Tl2SnO3 (space group Pnma) was studied in DFT (r2SCAN), where its centroid of the Tl-projected phonon DOS equals 62 cm-1, its centroid of the Sn-projected phonon DOS equals 196 cm-1 and its centroid of the O-projected phonon DOS equals 385 cm-1.

Within DFT (r2SCAN), Cr2MgAg2O8 (space group Amm2) is found to have a centroid of the Ag-projected phonon DOS of 90 cm-1, a centroid of the Mg-projected phonon DOS of 293 cm-1, a centroid of the Cr-projected phonon DOS of 429 cm-1 and a centroid of the O-projected phonon DOS of 420 cm-1.

GaFe5 (space group Cmmm) was studied in DFT (r2SCAN), where its centroid of the Fe-projected phonon DOS equals 213 cm-1 and its centroid of the Ga-projected phonon DOS equals 180 cm-1.

V2ZrCaO8 (space group I-4m2) was studied in DFT (r2SCAN), where its centroid of the Ca-projected phonon DOS equals 249 cm-1, its centroid of the Zr-projected phonon DOS equals 194 cm-1, its centroid of the V-projected phonon DOS equals 428 cm-1 and its centroid of the O-projected phonon DOS equals 435 cm-1.

AuBa2As (space group Fm-3m) was studied in r2SCAN+rVV10, where its centroid of the Ba-projected phonon DOS equals 76 cm-1, its centroid of the Au-projected phonon DOS equals 46 cm-1 and its centroid of the As-projected phonon DOS equals 108 cm-1.

K3Ca2UTe6 (space group C2/m) was studied in r2SCAN+rVV10, where its centroid of the K-projected phonon DOS equals 112 cm-1, its centroid of the Ca-projected phonon DOS equals 159 cm-1, its centroid of the U-projected phonon DOS equals 100 cm-1 and its centroid of the Te-projected phonon DOS equals 89 cm-1.

TiTa3O6 (space group R-3) was studied in r2SCAN+U, where its centroid of the Ti-projected phonon DOS equals 306 cm-1, its centroid of the Ta-projected phonon DOS equals 183 cm-1 and its centroid of the O-projected phonon DOS equals 449 cm-1.

Sn2Tb2O7 (space group Fd-3m) was studied in DFT (r2SCAN), where its centroid of the Tb-projected phonon DOS equals 123 cm-1, its centroid of the Sn-projected phonon DOS equals 223 cm-1 and its centroid of the O-projected phonon DOS equals 440 cm-1.

CrVMo2O6 (space group R3) was studied in r2SCAN+U, where its centroid of the Cr-projected phonon DOS equals 296 cm-1, its centroid of the V-projected phonon DOS equals 275 cm-1, its centroid of the Mo-projected phonon DOS equals 225 cm-1 and its centroid of the O-projected phonon DOS equals 459 cm-1.

Within DFT (r2SCAN), Al18V2Mg3 (space group Fd-3m) is found to have a centroid of the Mg-projected phonon DOS of 179 cm-1, a centroid of the V-projected phonon DOS of 273 cm-1 and a centroid of the Al-projected phonon DOS of 248 cm-1.

Sr3Ge2P4 (space group P2_1/c) was studied in r2SCAN+rVV10, where its centroid of the Sr-projected phonon DOS equals 114 cm-1, its centroid of the Ge-projected phonon DOS equals 186 cm-1 and its centroid of the P-projected phonon DOS equals 245 cm-1.

PdRhO2 (space group R-3m) was studied in DFT (r2SCAN), where its centroid of the Pd-projected phonon DOS equals 145 cm-1, its centroid of the Rh-projected phonon DOS equals 267 cm-1 and its centroid of the O-projected phonon DOS equals 554 cm-1.

Within r2SCAN+rVV10, MnBaS2 (space group Cmcm) is found to have a centroid of the Ba-projected phonon DOS of 85 cm-1, a centroid of the Mn-projected phonon DOS of 176 cm-1 and a centroid of the S-projected phonon DOS of 211 cm-1.

Within r2SCAN+U, 12R-CrNaCs2F6 is found to have a centroid of the Cs-projected phonon DOS of 68 cm-1, a centroid of the Na-projected phonon DOS of 209 cm-1, a centroid of the Cr-projected phonon DOS of 338 cm-1 and a centroid of the F-projected phonon DOS of 270 cm-1.

Within r2SCAN+U, Cr2CuO4 (space group I4_1/amd) is found to have a centroid of the Cu-projected phonon DOS of 150 cm-1, a centroid of the Cr-projected phonon DOS of 323 cm-1 and a centroid of the O-projected phonon DOS of 479 cm-1.

CuC6O4N8H4 (space group P-1) was studied in r2SCAN+rVV10, where its centroid of the Cu-projected phonon DOS equals 196 cm-1, its centroid of the C-projected phonon DOS equals 859 cm-1, its centroid of the O-projected phonon DOS equals 470 cm-1, its centroid of the N-projected phonon DOS equals 719 cm-1 and its centroid of the H-projected phonon DOS equals 1691 cm-1.